Li<sub>2</sub>FeVO<sub>4</sub> in I-4m2, start: r²SCAN+U by spin-polarised G₀W₀@r²SCAN+U (with PBEsol+U's spin-orbit coupling added) → G0W0 band gap with spin-orbit coupling (r2SCAN+U starting point) 1.55 eV, exchange splitting of the conduction band minimum from G0W0 on top of r2SCAN+U including spin-orbit coupling 0.00 eV, SOC-corrected offset of the lowest empty d level above the CBM in one-shot GW starting from r2SCAN+U 0.00 eV